Calculated properties

skutterudite Ir₂Sn₃S₃ in R3̄ was studied in HSE, where its calculated minimum direct energy gap equals 1.37 eV and its calculated SOC-corrected band gap equals 1.34 eV.
Within r2SCAN, with faces that a learned potential relaxed and DFT didn't, rhombohedral OsNiLa₂O₆ in R3̄ is found to have a formation energy of a 5 nm nanoparticle from MLIP-relaxed slabs (no DFT relaxation) of -2.303 eV atom⁻¹.
A substitutional Cd atom in cubic C in Fd3̄m was studied in the study of a defect (r2SCAN, against HSE06's band edges), where its ΔEf of the defect at midgap under optimal growth conditions for its formation equals 16.02 eV.
trigonal ScAgSe₂ in P3m1 was studied in r2SCAN+rVV10, where its modulus of rigidity equals 14 GPa and its Young's modulus equals 39 GPa.
wolframite-type NbFeO₄ (010) was studied in r²SCAN, where its ionisation energy equals 6.85 eV.
Within r2SCAN+rVV10, the (010) surface of BaLaAgSe3 in Cmcm is found to have a surface energy σ of 0.67 J/m2.
The (0001) surface of MgAl2Ge2 in P-3m1 was studied in r²SCAN, where its O adsorption energy (r2SCAN) equals -0.902 eV.
Ba2Sr6Ni in Fm-3m was studied in r²SCAN, where its heat of formation equals 0.01 eV atom⁻¹.